crystal  space group  theory  remark  E_f [eV per atom]  experiment
Sr2PbZrO6  Fm-3m  DFT-PBEsol  -  -2.53  -
Pb2BiAsS6  C2/m  PET-OMat-S (machine-learned potential)  -  -0.12  -
Na6Se2O8FCl  Fm-3m  PBE+D4  -  -1.62  -
Mg2SnGeO6  R3  SevenNet-0 (machine-learned potential)  -  -2.13  -
Zn6SeSTe4  C222  PET-MAD-S 1.6+D3(BJ) (machine-learned potential)  -  -0.66  -
NaCl-type scandium monosulfide  -  PW91  -  -2.03  formation enthalpy = -413 kJ/mol (NaCl type, 298 K)
PtPbSeTe  P4/mmm  DFT (r2SCAN)  -  -0.15  -
HfGeO4 (hafnium germanate)  P-4m2  BLYP  doubtful: it includes the strain energy of another functional's geometry  -2.30  -
Cs2Pb2Cl3Br3  Pmmm  DFT-PBEsol  -  -1.48  -
Sn2Pb3SeTe4  Cm  DFT-PBEsol  -  -0.36  -
AuAl  Pm-3m  MACE-MPA-0 (machine-learned potential)  -  -0.26  AuAl (phase not stated): formation enthalpy = -77.4 kJ/mol, or -0.401 eV/atom (assumed ordered)
Cu2CdSiSe4  I-4  DFT-PBEsol  -  -0.35  -